Calculated properties

compound; symmetry; method; direct absorption edge (α = 1 μm⁻¹) [eV]; calculated absorption onset energy minus bandgap [eV]; direct absorption edge (α = 10 μm⁻¹) [eV]; linear absorption coefficient (direct transitions, 589 nm) [per μm]; limiting efficiency of a 0.5-micrometre-thick solar cell based on the direct absorption spectrum [%]
Li5TiCl8; Cmmm; r²SCAN+U shifted to the HSE06 gap; 4.55; 1.63; 4.66; 0.00; 0.0
Na2Sr3ThS6; C2/m; r²SCAN+rVV10 shifted to the HSE06 gap; 3.95; 0.41; 4.15; 0.00; 0.1
RbCa2NpO6; R3, no. 146; r²SCAN shifted to the HSE06 gap + SOC; 3.01; 0.01; 4.28; 0.00; 3.8
EuZnCl4; I41/a, no. 88; r²SCAN+rVV10 shifted to the HSE06 gap; 3.45; 0.11; 4.91; 0.00; 1.5
Li3CmTe3; R-3; r²SCAN+rVV10 shifted to the HSE06 gap; 3.18; 0.58; 3.39; 0.00; 2.5
C6H10CdN4O8S2; P21/c, no. 14; r²SCAN+rVV10 shifted to the HSE06 gap; 6.22; 0.25; 6.37; 0.00; 0.0
Ba6Y2Ti4O17; P63/mmc; r²SCAN shifted to the HSE06 gap; 4.63; 0.28; 5.12; 0.00; 0.0
K4TeO5; I4; r²SCAN shifted to the HSE06 gap; 4.26; 0.76; 4.90; 0.00; 0.0
Fr5IBr4; Immm; r²SCAN+rVV10 shifted to the HSE06 gap; 4.81; 0.34; 5.63; 0.00; 0.0
C8H24Cl4N2Pb; Cmc21, no. 36; r²SCAN shifted to the HSE06 gap + SOC; 3.05; 0.01; 4.22; 0.00; 3.8
CsNaThF6; P-3, no. 147; r²SCAN shifted to the HSE06 gap; 9.17; 0.21; 9.36; 0.00; 0.0
MnTe; Pnma; r²SCAN+rVV10 shifted to the HSE06 gap; 2.94; 0.16; 3.16; 0.00; 5.6